Computed values

## monoclinic C14H8O2 (space group #14)
hybrid DFT (HSE06) results
computed band gap: 2.70 eV

## C14H18O3 (space group P1)
hybrid DFT (HSE06) results
computed band gap: 5.38 eV

## monoclinic CuP2S6 (space group #15)
hybrid DFT (HSE06) results
computed band gap: 0.33 eV

## monoclinic Pd2SnAs (space group #14)
DFT (r2SCAN) results
computed band gap: 0.00 eV